First-principles data

Mn3Nb6O11 (P-3m1, trigonal) by DFT-r2SCAN => maximum local moment m_max 4.14 μ_B, μ0M 0.00 T, energy by which FM order is favored over the best competing order -48 meV per magnetic atom
Ni2Co(PO4)2 (P2_1/c, monoclinic) by r2SCAN+U (remark: the magnetic order is undecided) => maximum local moment m_max 2.63 μ_B, μ0M 0.25 T, energy by which FM order is favored over the best competing order -5 meV per magnetic atom
AgCO3 (C2/c) by DFT-r2SCAN (remark: the magnetic order is undecided) => maximum local moment m_max 0.41 μ_B, μ0M 0.00 T
Ca2PtIrO6 (C2/m, monoclinic) by DFT-r2SCAN => maximum local moment m_max 0.45 μ_B, μ0M 0.00 T, energy by which FM order is favored over the best competing order -14 meV per magnetic atom